Calculations on a free-standing 0.65 nm thick (11-20) film of MoP (space group P-6m2) (4 atomic layers, with 5.6 Cl atoms/nm² adsorbed in an ordered layer on the top face) with r2SCAN (remark: magnetic here, unlike the bulk, perhaps spuriously) yield a Cl height above the topmost atom of the film of 1.52 Å and a shortest Cl–Mo adsorbate–substrate distance of 2.47 Å.